DFT results

Pt3SeS3Te2 (space group #156), -2.4% biaxial strain in the (0001) plane; r²SCAN; DOS near EF (about ±0.2 eV) 0.224 states/eV per atom